Task: estimate the WC result for CdZn<sub>2</sub>HgSe<sub>3</sub>Te (space group Cm).
Answer: ΔE<sub>mix</sub> vs. Cm CdZn<sub>3</sub>Se<sub>3</sub>Te and Cm CdHg<sub>3</sub>Se<sub>3</sub>Te 2.891 meV per atom